With r²SCAN, we obtain for the (110) surface of Sr4CaTe5 (I4/mmm) (13.1 Å film) an ionization potential of 4.76 eV.